Computed values

According to r2SCAN, YAuO3 (Pbcm) has a density ρ of 8.29 g/cm^3, an energy relative to competing phases of -28 meV per atom and a cohesive energy of 5.29 eV atom⁻¹. At the PBEsol level, Ba8Ga3 (P-1) shows a calculated Eg of 0.0 eV. At the r2SCAN+rVV10 level, Na3TlLa3YSe8 (R-3m) shows a net magnetic moment μ of 0.0 μ_B/atom. At the r2SCAN level, tetragonal Tb2Pd2Pb (#127) shows a density ρ of 10.94 g/cm^3, an energy relative to competing phases of -41 meV per atom and an electronic density of states at the Fermi level N(EF) of 0.51 per eV per atom. According to r2SCAN, trigonal AlVO4 (#152) has an atomic volume of 16 Å3/atom. At the the study of doping limits (r2SCAN, against HSE06's band edges) level, orthorhombic Li2Ga2GeS6 (#43) shows an EC − EF at the n-type doping limit of 1.51 eV and a p-type pinning level E_pin − E_VBM of 1.26 eV. According to r2SCAN, monoclinic NaAgAl2(CO3)2(OH)4(10-1) surface (#12) (remark: may be polar) has a specific surface energy of 0.6 J/m2. According to r2SCAN+U, the (102) surface of Ge2MoO6 (P42/mnm) has a specific surface energy of 1.3 J/m2.